Calculated properties

At the PBE0-D3(BJ) level, the gas-phase reaction TaBr5 → TaBr4 + Br shows a Ta-Br internuclear distance to the outgoing ligand in the undissociated reactant of 2.469 Å, a total Wiberg-Mayer bond order to the leaving ligand of 0.98, a relaxed force constant of the cleaved bond, before cleavage of 180 N/m, a Bader charge of the leaving ligand in the reactant of -0.49 e and a bond snapping energy (electronic, unrelaxed fragments) of 368 kJ mol⁻¹.